DFT results

With r²SCAN+rVV10//rev-vdW-DF2, we obtain for COOH on CH2CHCH2-precovered Ir(211) (1.8 CH2CHCH2/nm²) (periodic surface cell of 1.09 square nanometres) (remark: the same calculation in rev-vdW-DF2 missed its lab check on clean surfaces) an E_f [H2O(g)/CH4(g)/H2(g) reference] of 0.79 eV and a coverage-induced change in adsorption energy from the clean surface (positive if weaker) of 0.14 eV.
With HISS, we obtain for N on O's site near the interface of SiO2 on the polar faces of GaN (0.7 Å into the amorphous SiO2 from interface 1, the Ga face, (0001), of GaN against SiO2, at a site bonded to 2 Ga + 1 Si, Fermi level at the VBM of GaN, against N2 molecules and O2 molecules) (remark: one site in one model; not checked against measurements) an E^f (q = +1) of 3.37 eV, an E^f (q = 0) of 4.54 eV and an E^f (q = -1) of 7.01 eV.
Calculations on COOH on EtCp-precovered Rh(211) (1.7 EtCp/nm²) (periodic surface cell of 1.78 square nanometres) with RPBE//rev-vdW-DF2 (remark: the same calculation in rev-vdW-DF2 missed its lab check on clean surfaces) yield an E_f [H2O(g)/CH4(g)/H2(g) reference] of 1.54 eV.